Computed values

## AuHg₂In₃Li₃ [P6̄2m]
r²SCAN results
small-sphere absorption in water over the 400–700 nm range: 12 μm²/μm³
small-sphere absorption in water over the 700–1350 nm range: 4.2 μm²/μm³

## Ag₂Ba₄In [R3̄m]
r²SCAN results
remark: metallic, and in good metals electrons carry most of the heat
bulk/shear modulus ratio: 1.72
longitudinal sound velocity: 2.54 km s⁻¹
transverse acoustic velocity: 1.45 km s⁻¹
vm: 1.62 km s⁻¹
ΘD: 140 K
minimum lattice thermal conductivity: 0.26 W m-1 K-1

## AgTe₅ [Cmcm]
r2SCAN+rVV10 results
Fermi-level density of states g(EF) in the presence of SOC: 0.51 per eV per atom

## Fe₁₄IrNi [Cmmm]
r²SCAN results
electron occupation of the 3d subshell per iron atom: 6.7
normalized first moment of the occupied Fe 3d projected density of states about EF: -2.50 eV
electron occupation of the 3d subshell per nickel atom: 8.7
normalized first moment of the occupied Ni 3d projected density of states about EF: -2.99 eV
electron occupation of the 5d subshell per iridium atom: 8.1
normalized first moment of the occupied Ir 5d projected density of states about EF: -3.56 eV

## AgIn₄Sc₅ [P4/mmm]
r²SCAN results
net spin moment: 0.01 μB/atom

## ClDyH₂O₂ [P2₁/m]
r2SCAN+rVV10 results
bulk modulus B: 57 GPa

## H₂I₄LaPu [P6̄m2]
r2SCAN+rVV10 results
electron occupation of the 1s subshell per hydrogen atom: 1.1
barycentre of the filled part of the H 1s band referenced to the valence band edge Ev: -3.02 eV
electron occupation of the 5p subshell per iodine atom: 5.1
barycentre of the filled part of the I 5p band referenced to the valence band edge Ev: -2.61 eV

## Ba₃CCl₄O₃ [Pnma]
r²SCAN results
heat of formation: -2.73 eV per atom